Computed values

Crystal  Space group  Case  expt.  Functional  Remark  Result
Au7Cu  Fmmm, #69  -  -  MACE-MPA-0 (machine-learned potential)  -  bulk modulus 134 GPa
LuCoGe3  I4mm  -  -  MS-B86bl  -  density of states within about 0.2 eV of the Fermi level 0.286 states/eV per atom
Sr3CaCd4O8  Pm, #6  at the lattice parameters of Sr3CaZn4O8  -  DFT (PBEsol)  -  theoretical band gap 0.75 eV
BaOsF6  R-3m, #166  at p = 5 GPa  -  HSE06 hybrid DFT  -  lattice constant a 7.383 Å; lattice constant c 7.101 Å; density 6.562 g/cm³; mean distance to the nearest neighbour 2.029 Å; shortest distance from Ba to its first shell of neighbours 2.723 Å; longest distance from Ba to its first shell of neighbours 2.841 Å
TaMnPd6  P4/mmm, #123  -  -  PET-OMat-S (machine-learned potential)  -  volume 15.4 Å³ per atom
WCu7  Fm-3m  -  -  OFR2  -  theoretical band gap 0.00 eV
H3Se2  P1, #1  at p = 1 GPa  -  HSE06+BSE  -  binding energy of the lowest direct exciton 1.328 eV; energy of the lowest bright exciton 3.305 eV
Li3RhO4  I4/mmm  -  -  DFT (PBEsol)  -  energy of formation -1.16 eV per atom
CdZn2STe2  C222, #21  -  -  HSE12  -  theoretical smallest direct gap 1.099 eV
tellurium monoiodide (TeI)  P-1, #2  -  TeI (β, C2/m): density 5.56 g/cm³ (single crystal)  r2SCAN+D3(BJ)  -  lattice constant a 4.205 Å; lattice constant b 8.120 Å; lattice constant c 9.727 Å; density 5.397 g/cm³; mean distance to the nearest neighbour 2.899 Å
NiAu2  I4/mmm, #139  -  -  DFT (PBEsol)  doubtful: it relaxed to a cell whose proportions differ from the given one's by over 8%  density of states within about 0.4 eV of the Fermi level 1.153 states/eV per atom
Sn7S2SeTe4  R3m, #160  at the lattice parameters of Ge7S2SeTe4  -  r2SCAN meta-GGA  -  density of states within about 0.4 eV of the Fermi level 0.171 states/eV per atom
Sc3Y4BN8  P3m1, #156  -  -  HSE06 hybrid DFT  -  theoretical smallest direct gap 1.216 eV
NbWSe5  P2_1/m, #11  biaxially strained by +2.4% in the (100) plane  -  TM  -  density of states within about 0.4 eV of the Fermi level 0.207 states/eV per atom
C8H10ClNO  P-1, #2  -  -  rVV10  -  lowest optical phonon at the zone centre (negative if imaginary) 63.43 cm⁻¹
tin disulfide (SnS2)  Fd-3m, #227  at p = 2 GPa  SnS2 (hexagonal, P-3m1) at ambient pressure: band gap 2.3 eV  B1WC  -  theoretical band gap 2.11 eV
C14H20CuF12N2O2  P2/c, #13  -  -  HSE06+D3(BJ)  doubtful: the cells may be in different spin or electronic states, so their differences needn't come from the stated change  theoretical band gap 3.80 eV
CaSbO3  R-3, #148  -  -  DFT (PBEsol)  -  energy of formation -2.14 eV per atom
beta-zirconium monosilicide  -  under uniaxial strain of +2.25% in the [100] direction, other dimensions fixed  unstrained ZrSi (B27, Pnma): band gap 0 eV (metallic, no gap)  HSE06 hybrid DFT  -  theoretical band gap 0.00 eV
CdZn4Se2Te3  C2/m, #12  at p = 1.5 GPa  -  r2SCAN meta-GGA  -  lattice constant a 13.32 Å; lattice constant b 3.879 Å; lattice constant c 9.879 Å; density 6.758 g/cm³; mean distance to the nearest neighbour 2.651 Å
V4Ni3  P6/mmm, #191  -  -  r2SCAN meta-GGA  -  energy of formation -0.19 eV per atom
LaPt4NiGa2  R-3m, #166  -  -  vdW-DF2  -  energy of formation -0.66 eV per atom
rock-salt barium oxide  -  shear strain of +4.5% between the [001] and [110] directions  unstrained BaO (NaCl structure, Fm-3m): band gap 3.98 eV (2 K, direct, at X)  HSE06 hybrid DFT  -  theoretical band gap 3.32 eV
Cu4Rh2NiAl7  C2/m, #12  -  -  PET-OMat-S (machine-learned potential)  -  volume 13.2 Å³ per atom